DFT results

crystal & system & method & remark & local s spin magnetization inside the PAW sphere [electrons] & on-site p spin magnetisation within the PAW radius [electrons] & spin-up minus spin-down d occupation in the atom's PAW sphere [electrons] \\
\hline
amorphous InGaZnO4 of low density (4.75 g/cm³) & In atom (neighbours O at 2.06, 2.07, 2.12, 2.19 and 2.19 Å; nearest metal Ga at 2.90 Å; 4.53 Å from the defect) at an O vacancy (charge +1; the missing O was bonded to 2 In and 1 Ga; nearest metals Ga at 1.7 Å, In at 2.0 Å, In at 2.3 Å, Ga at 3.3 Å and Zn at 3.8 Å) & r2SCAN meta-GGA & a learned potential made the glass; this form is never the stable one in HSE06 & 0.002 & 0.001 & 0.000 \\